harmonic transition-state theory on optB88-vdW//rev-vdW-DF2 gives the dissociation of Ti(N(CH3)2)(NH)* into Ti(NH)* and N(CH3)2* on N/Ti-terminated TiN(100) (remark: the same calculation in rev-vdW-DF2 missed its lab check on barriers; an earlier saddle may be higher) a log10 of the forward rate constant in s⁻¹ (200 °C) of -4.2, a log10 of the forward rate constant in s⁻¹ (300 °C) of -1.2, a log10 of the forward rate constant in s⁻¹ (400 °C) of 0.9 and a log10 of the backward rate constant in s⁻¹ (300 °C, per site at unit coverages) of 11.0. LDA on r2SCAN+rVV10 geometries gives an isolated slab with 16 metal-atom layers built from bulk ferroelectric Pca21 ZrO2 in the (011) orientation (polar along c, both faces bare and identified by their as-cleaved polarity) (remark: not checked against measurements; the film left that phase as it relaxed, and what it became depends on the search) an excess energy per surface area (mean of both faces, relative to the crystal) of 1.635 J/m², an energy relative to the bulk monoclinic (P21/c) phase of 281.4 meV per cation and a vacuum level at the polarization's positive face minus that at its negative face of 0.00 eV. HSE06 hybrid DFT gives lithium substituting for gallium in gallium mononitride (GaN) (charge +1, spin 3/2, about Cs symmetry, nucleus: Ga with 4 N at 1.92 to 1.96 Å, 3.84 Å from the atom with the most spin, mean of 3 alike) (remark: a lower, rearranged state exists; the ground state is unsure) a quadrupole coupling eQVzz/h of ⁶⁹Ga of -9.83 MHz, a field-gradient asymmetry η of 0.29, a net spin on the atom (in its Voronoi cell) of -0.002 electrons, a net s spin on the atom (in its PAW sphere) of -0.002 electrons and a net d spin on the atom (in its PAW sphere) of 0.003 electrons. RPBE on rescaled r2SCAN geometries gives an additional F atom in a-W2N (in one cell, at the highest saddle of the easiest endless path, with nearby atoms W 2.06, W 2.08, W 2.26, W 2.51 Å away, without zero-point energy) (remark: not checked against measurements; a cell of the glass isn't fully settled; for H in metallic glasses such barriers are mostly above the measured ones; a learned potential made the glass) an activation energy of permeation (per atom, from F2 gas) of 0.23 eV.